zircon-type HfSiO4, (Al_Si + Si_Hf) complex, charge -2, C1 symmetry, local vibrational mode: the highest of 2, in a phonon gap
functional: PBEsol at r²SCAN's lattice
remark: its lab check passed, but had no case like this
harmonic vibrational frequency: 812 cm⁻¹

gaseous SiCl3(OH), name: trichloro(hydroxy)silane
functional: binary-encounter-Bethe (BEB) theory on G0W0 levels//ωB97X-D3(BJ)
remark: this method missed its lab check
maximum total ionisation cross section by electron impact: 14.1 Å²